First-principles data

Q: What does PET-MAD-S 1.6 (machine-learned potential) give for Ag2CuVTe4 (P-42m)?
A: The volume per atom is 31 Å³ per atom.

Task: estimate the DFT (LDA) result for FePb (P6/mmm).
Answer: volume per atom 18 Å³ per atom